crystal & space group & case & functional & lattice parameter a [angstrom] & cell parameter along the b axis [angstrom] & length of lattice vector c [angstrom] & D_calc [g cm⁻³] & average nearest-neighbor distance [angstrom] \\
\hline
ordered ZnTe0.25S0.25Se0.5 & Pm & Pm order with 46% unlike pairs & r²SCAN & 6.626 & 4.034 & 6.977 & 5.157 & 2.419 \\